Computed values

With r2SCAN+rVV10, we obtain for SrAs2Se4 (P1) an energy spacing of the two uppermost valence bands of 0.51 eV.
With r2SCAN+rVV10, we obtain for cesium yttrium scandium selenide (Cs$_{3}$YSc$_{2}$Se$_{6}$) (C2/m) an energy spacing of the two uppermost valence bands of 0.00 eV.
With r2SCAN+rVV10, we obtain for C$_{4}$H$_{7}$N$_{5}$O$_{2}$ (P2$_{1}$/c) an energy spacing of the two uppermost valence bands of 0.00 eV.
Calculations on Tl3Bi2ScTe6 (C2/m) with r2SCAN+rVV10 yield an energy spacing of the two uppermost valence bands of 0.81 eV.
Calculations on SmYNCl$_{3}$ (C2/m) with r2SCAN yield an energy spacing of the two uppermost valence bands of 0.52 eV.
With r2SCAN+rVV10, we obtain for C$_{9}$H$_{7}$FO$_{4}$ (P$\bar{1}$) an energy spacing of the two uppermost valence bands of 0.05 eV.
Calculations on Tl$_{2}$(SeH)Cl (P2$_{1}$/m) with r2SCAN+rVV10 yield an energy spacing of the two uppermost valence bands of 0.08 eV.
With r2SCAN+rVV10, we obtain for Cs$_{4}$K$_{2}$SbAs (P$\bar{6}$m2) an energy spacing of the two uppermost valence bands of 0.04 eV.
Calculations on Bi2SiO5 (Cmc21) with r2SCAN yield an energy spacing of the two uppermost valence bands of 0.44 eV.
Calculations on Zn$_{3}$B$_{7}$O$_{13}$F boracite with r2SCAN yield an energy spacing of the two uppermost valence bands of 0.00 eV.
Calculations on (NH₄)₂SrFe(CN)₆ (#14) with r2SCAN+rVV10 yield an energy spacing of the two uppermost valence bands of 0.00 eV.
Calculations on potassium silver chloride (KAgCl$_{4}$) (C2/c) with r2SCAN+rVV10 yield an energy spacing of the two uppermost valence bands of 0.00 eV.